According to HSE06 + SOC, conduction-band electrons in CaLa2Ta2N6 (space group I4/mmm) has a 300 K Seebeck coefficient when doped to 1e+18 carriers per cubic centimeter of -407 μV/K, a 300 K Seebeck coefficient when doped to 1e+19 carriers per cubic centimeter of -215 μV/K, a 300 K Seebeck coefficient when doped to 1e+20 carriers per cubic centimeter of -80 μV/K and a 300 K Seebeck coefficient when doped to 1e+21 carriers per cubic centimeter of -29 μV/K.